Calculations on ZnPdRuMg2 in Imm2, #44 with r2SCAN yield a computed E_g of 0.0 eV.